| Compound | Symmetry | Theory | Remark | E<sub>form</sub> [eV/atom] | experiment |
|---|---|---|---|---|---|
| ZrSb<sub>2</sub> | P4/nmm | hybrid DFT (HSE06) | doubtful: it includes the strain energy of another functional's geometry | -0.61 | - |
| Ca<sub>3</sub>Pt<sub>2</sub>Au | P4/mmm | DFT (PBEsol) | - | -0.80 | - |
| Ba2Cu3Al | Cm | PET-MAD-S 1.6 (machine-learned potential) | - | -0.07 | - |
| MgGeO<sub>3</sub> | P2<sub>1</sub>/m | DFT (LDA) | doubtful: it includes the strain energy of another functional's geometry | -2.38 | MgGeO3 (phase not stated): formation enthalpy -1208.3 kJ/mol (298 K) |